Crystal & Case & Functional & Remark & top of the proposed energy profile, referenced to the adsorbed reactant [eV] \\
\hline
reaction Ru(chd)(CO)3* → Ru(cyclo[CH2CHCHCHCHCH])(CO)3* + H* on Ru(10-15) precovered with 1.2 chd per nm² & 1.69 nm² cell, chd: 1,3-cyclohexadiene & RPBE//rev-vdW-DF2 & an adsorbed state may be short-lived; no saddle, as the path falls straight to the products & 0.52 \\